{"formula": "cubic ReTe2", "sg": "F-43m", "xc": "r²SCAN+rVV10", "εs": 20}
{"formula": "cubic BiTeI", "sg": "F-43m", "xc": "r²SCAN+rVV10", "εs": 21}
{"formula": "hexagonal BaI2", "sg": "P-62m", "xc": "DFT (r2SCAN)", "εs": 14}
{"formula": "rhombohedral K2MgSe2O6", "sg": "R-3m", "xc": "hybrid DFT (HSE06)", "εs": 9}
{"formula": "trigonal MgSrAsH", "sg": "P3m1", "xc": "DFT (r2SCAN)", "εs": 15}
{"formula": "orthorhombic BiPbO2Br", "sg": "Cmcm", "xc": "hybrid DFT (HSE06)", "εs": 29}
{"formula": "tetragonal ZnCuCsS2", "sg": "I-4m2", "xc": "r²SCAN+rVV10", "εs": 10}
{"formula": "tetragonal ReOsRbO8", "sg": "I-4", "xc": "DFT (r2SCAN)", "εs": 4}
{"formula": "CaGeP2S6", "sg": "P21", "xc": "r²SCAN+rVV10", "εs": 18}
{"formula": "wurtzite GaN", "sg": "P6_3mc", "measured": "static permittivity 8.9 (wurtzite, 298 K)", "xc": "r²SCAN+rVV10", "εs": 10}
{"formula": "rhombohedral YAg3C6N6", "sg": "R-3m", "xc": "DFT (r2SCAN)", "εs": 4}
{"formula": "orthorhombic Rb2SiO3", "sg": "Cmcm", "xc": "DFT (r2SCAN)", "εs": 6}
{"formula": "Ca(N3)2", "sg": "Fddd", "xc": "hybrid DFT (HSE06)", "εs": 8}
{"formula": "monoclinic ReLuCaO6", "sg": "P2", "xc": "DFT (r2SCAN)", "εs": 12}
{"formula": "monoclinic HgI2O6", "sg": "P2_1/c", "xc": "r²SCAN+rVV10", "εs": 17}
{"formula": "monoclinic RhCoCu2O4", "sg": "C2/m", "xc": "DFT (PBEsol)", "εs": 16}